SCAN+rVV10 predicts that the (110) surface of potassium sodium phosphide KNa2P (Fm-3m, No. 225) (12.7 Å thick) has an ionization potential (IP) of 3.16 eV.

DFT-r2SCAN predicts that the Nb-W compound NbW (P4/nmm, No. 129) has an electronic density of states near the Fermi level (within about 0.4 eV) of 0.663 states/eV per atom.

DFT-PBEsol gives Cs3RbBa4As2Sb2 (I4mm) a formation enthalpy of -0.75 eV atom⁻¹.

DFT-r2SCAN gives the Ca-Cu-Al-Sn compound Ca2Cu3AlSn4 (P-4m2, No. 115) an electronic density of states near the Fermi level (within about 0.4 eV) of 0.260 states/eV per atom.

DFT-PBEsol predicts that the yttrium scandium nitride Y2ScN3 (Cmc2_1, No. 36) has a bulk modulus K of 142 GPa.

OFR2 gives the hafnium tantalum niobium carbide Hf2Ta5NbC6 (R3m, No. 160) (pair in the far arrangement) an electronic density of states near the Fermi level (within about 0.4 eV) of 0.410 states/eV per atom.

DFT-PBEsol gives the (100) surface of Rb3Mn2Br7 (I4/mmm) (7.9 Å film) (remark: not the ground state) a computed VBM–CBM gap of 0.64 eV.

vdW-DF2 predicts that an Y substitutional on La (site 1 of 2) in lanthanum cobalt silicide La2CoSi (R3m, No. 160) (sublattice concentration 1/14) has an electronic density of states near the Fermi level (within about 0.4 eV) of 1.172 states/eV per atom.